Compound, Case, Method, Remark, Result
InSb (F-43m) at a substitutional Si doping level of 2.3×10²⁰ cm⁻³ (Sb-site dopant fraction x = 1.56%), "neutral dopants in a periodic supercell, lattice constants fixed at the undoped r2SCAN+rVV10 values, without SOC", TASK on r²SCAN geometries, not checked against measurements, impurity scattering potential for holes (rms matrix element times cell volume) at q = 0.42 Å⁻¹ and 0.18 eV from the valence band edge 36 eV Å³
CdTe (F-43m) at a substitutional Li doping level of 4.5×10²⁰ cm⁻³ (Cd-site dopant fraction x = 3.12%), "neutral dopants in a periodic supercell, lattice constants fixed at the undoped r2SCAN+rVV10 values, without SOC", LAK on r²SCAN geometries, not checked against measurements, impurity scattering potential for holes (rms matrix element times cell volume) at q = 0.48 Å⁻¹ and 0.18 eV from the valence band edge 18 eV Å³
"Cd-doped InAlP2 (P-4m2, 3.12% of In sites substituted, 3.4×10²⁰ cm⁻³)", "ordered-alloy model without spin-orbit coupling, periodic arrangement of neutral dopant atoms, undoped bulk r2SCAN cell dimensions", TASK on r²SCAN geometries, not checked against measurements, impurity scattering potential for holes (rms matrix element times cell volume) at q = 0.48 Å⁻¹ and 0.17 eV from the valence band edge 210 eV Å³
Fd-3m Ge with [Cd_Ge] = 1.4×10²¹ cm⁻³ (3.12% of lattice sites), "periodic neutral impurities, r2SCAN lattice of the undoped host, spin-orbit coupling neglected, conduction band minimum taken at the L point", HSE06 on r²SCAN geometries, not checked against measurements, impurity scattering potential for holes (rms matrix element times cell volume) at q = 0.78 Å⁻¹ and 0.40 eV from the valence band edge 220 eV Å³
BAs (F-43m) at a substitutional Ge doping level of 5.7×10²⁰ cm⁻³ (As-site dopant fraction x = 1.56%), "neutral dopants arranged periodically, fixed undoped r2SCAN cell, without spin-orbit interaction", TASK on r²SCAN geometries, not checked against measurements, impurity scattering potential for holes (rms matrix element times cell volume) at q = 0.57 Å⁻¹ and 0.35 eV from the valence band edge 34 eV Å³
"beryllium-doped c-BN (F-43m) (Be on 6.25% of B sites, 5.3×10²¹ Be atoms per cm³)", "neutral dopants arranged periodically, fixed undoped r2SCAN cell, without spin-orbit interaction", LAK on r²SCAN geometries, not checked against measurements, impurity scattering potential for holes (rms matrix element times cell volume) at q = 1.23 Å⁻¹ and 0.47 eV from the valence band edge 34 eV Å³
"Be-doped InAlP2 (P-4m2, 3.12% of In sites substituted, 3.4×10²⁰ cm⁻³)", "ordered-alloy model without spin-orbit coupling, periodic arrangement of neutral dopant atoms, undoped bulk r2SCAN cell dimensions", DFT-r2SCAN, not checked against measurements, impurity scattering potential for holes (rms matrix element times cell volume) at q = 0.48 Å⁻¹ and 0.17 eV from the valence band edge 43 eV Å³
AlSb (F-43m) at a substitutional Si doping level of 2.7×10²⁰ cm⁻³ (Sb-site dopant fraction x = 1.56%), "neutral dopants in a periodic supercell, lattice constants fixed at the undoped r2SCAN+rVV10 values, without SOC", LAK on r²SCAN geometries, not checked against measurements, impurity scattering potential for holes (rms matrix element times cell volume) at q = 0.44 Å⁻¹ and 0.16 eV from the valence band edge 31 eV Å³